Simulation summary

Ag3Ge4MgSr2 [P-4m2] | r2SCAN meta-GGA | colour parameter L*: 69 | CIELAB a*: 12 | b* coordinate in CIELAB colour space: 3 | C* value in CIELAB color space: 12
Ba2Si4Sr3 [P2_1/c] | r2SCAN meta-GGA | elastic constant C46: -0.2 GPa
Cl6PbRb2Tl2 [C2/m] | r2SCAN+rVV10 | energy separation between the two highest valence bands: 0.39 eV
FrGa9K2 [I-4m2] | r2SCAN + SOC | hole-band spin splitting: 22 meV | spin-orbit-induced spin splitting in the conduction band: 1 meV | coefficient α of the linear-in-k spin splitting in the conduction band: 0.13 eV Å